{"compound": "tetragonal Mg5Pd4Ni", "space_group": "P4/mmm", "method": "DFT-r2SCAN", "remark": "doubtful", "near-Fermi-level density of states (DOS, window half-width ≈ 0.2 eV) [states/eV per atom]": 0.312}